Simulation summary

the second transition state in the aqueous cleavage of the Si-H bond of SiH(NH2)2-H (a cluster model of hydrogen-rich nitride or polysilazane) by HF2⁻, 3 further explicit waters, etchant at 1 mol/L, associative path; at this point: Si-O forms and 2 H transfers | B3LYP-D4/C-PCM | Si–H_LG distance (LG: leaving group): 1.496 Å | unsigned wavenumber of the imaginary mode: 1019 cm⁻¹ | Si-O distance (forming bond): 2.096 Å | ∠(incoming group···central atom–leaving group): 82 degrees
first transition state in the aqueous cleavage of the Si-H bond of SiF3-H by acid hydrolysis with H3O⁺, 3 further explicit waters, etchant at 1 mol/L, associative path; at this point: 2 Si-O bonds form and H transfer | B3LYP-D4/C-PCM | Si–H_LG distance (LG: leaving group): 1.469 Å | unsigned wavenumber of the imaginary mode: 100 cm⁻¹
second intermediate in the aqueous cleavage of the Si-H bond of SiH(OH)2-H by F⁻, 3 further explicit waters, etchant at 1 mol/L, associative path; at this point: with the bond broken and a new group on the center | B3LYP-D4/C-PCM | Si–H_LG distance (LG: leaving group): 3.494 Å | new-bond length d(Si–F): 1.635 Å | ∠(new ligand–central atom–leaving group): 91 degrees
the transition state of the gas-phase protolysis SiH2I2 + HBr → SiHBrI2 + H2, singlet path | ωB97X-D3(BJ) | length of the breaking Si–H bond: 1.68 Å | Si–H Mayer BO (bond being broken): 0.43 | length of the breaking H–Br bond: 1.86 Å | H–Br Mayer BO (bond being broken): 0.26 | Si-Br distance (forming bond): 2.62 Å | MBO of the forming Si–Br bond: 0.65
first transition state in the aqueous cleavage of the Si-H bond of SiH(SiH3)2-H (a cluster model of silicon) by F⁻, 6 further explicit waters, etchant at 1 mol/L, associative path; at this point: Si-F forms | B3LYP-D4/C-PCM | Si–H_LG distance (LG: leaving group): 1.485 Å | unsigned wavenumber of the imaginary mode: 54 cm⁻¹ | Si-F distance (forming bond): 2.062 Å | ∠(incoming group···central atom–leaving group): 83 degrees